First-principles data

Ni2Si (nickel silicide), (100) surface slab, approx. thickness 8 Å, Co instead of the outermost Ni; SCAN+rVV10; magnetic moment per atom: 0.14 μ_B/atom
hexagonal La3AgSnS7 (lanthanum silver tin sulfide) (space group P6_3), As on the S site (site 3 of 3), substitution level 1/28; HSE06 (remark: doubtful: it includes the strain energy of another functional's geometry); substitution energy E_sub: 2.67 eV
cubic CsVCl6 (cesium vanadium chloride) (space group F-43m), (110) surface plane, d_slab = 14.2 Å; r2SCAN; E_vac − E_CBM: 6.34 eV
tetragonal intermetallic Sc3Pt2In (space group P4/mmm); r2SCAN; formation energy from the elements: -1.07 eV/atom
trigonal TaNbSi3C5 (space group P3m1), neutral interstitial Li, 40-site supercell, all Δμ = 0 relative to the elemental phases; PBEsol; defect formation enthalpy ΔHf: 0.50 eV
tetragonal SrIr2SnSb (strontium iridium tin antimonide) (space group P4/nmm), As on the Sn site, 12.5% As doping; MGGAC; electronic density of states near the Fermi level (within about 0.4 eV): 0.533 states/eV per atom
2H-ScCuO2 (space group P63/mmc); PBEsol+SOC; computed largest energy gap near the Fermi level: 2.327 eV; computed HOMO-LUMO energy gap ΔEHL: 2.327 eV; vs measured: ScCuO2 (phase not stated): optical gap 3.3 eV
tetragonal intermetallic Y2IrNi (space group P4/mmm), neutral antisite Ir on the Y sublattice, 32-site supercell; r2SCAN; mean outward relaxation of the nearest neighbours around the defect: -0.216 Å; maximum host-atom displacement Δr_max: 0.353 Å